Task: estimate the r2SCAN result for intermetallic Sc2ZrRu (space group Immm, no. 71).
Answer: imaginary part of the interband dielectric function at 0.5 eV 32, imaginary part of the interband dielectric function at 0.75 eV 24, imaginary part of the interband dielectric function at 1 eV 29, imaginary part of the interband dielectric function at 1.25 eV 25, imaginary part of the interband dielectric function at 1.5 eV 24 and imaginary part of the interband dielectric function at 2 eV 22

Q: What does r2SCAN+rVV10 give for Rb2UPuSe6 (rubidium uranium plutonium selenide) (space group Fm-3m, no. 225)?
A: The imaginary part of the interband dielectric function at 0.5 eV is 13, the imaginary part of the interband dielectric function at 0.75 eV is 6.3, the imaginary part of the interband dielectric function at 1 eV is 5.1, the imaginary part of the interband dielectric function at 1.25 eV is 6.3, the imaginary part of the interband dielectric function at 1.5 eV is 7.8 and the imaginary part of the interband dielectric function at 2 eV is 3.6.

Task: estimate the r2SCAN result for intermetallic Mg4Sn (space group Imma, no. 74).
Answer: imaginary part of the interband dielectric function at 3 eV 6.7 and imaginary part of the interband dielectric function at 5 eV 1.1

Q: What does r2SCAN give for Pt5Au (space group P4/mmm)?
A: The imaginary part of the interband dielectric function at 0.5 eV is 150, the imaginary part of the interband dielectric function at 0.75 eV is 77, the imaginary part of the interband dielectric function at 1 eV is 50, the imaginary part of the interband dielectric function at 1.25 eV is 39, the imaginary part of the interband dielectric function at 1.5 eV is 29 and the imaginary part of the interband dielectric function at 2 eV is 20.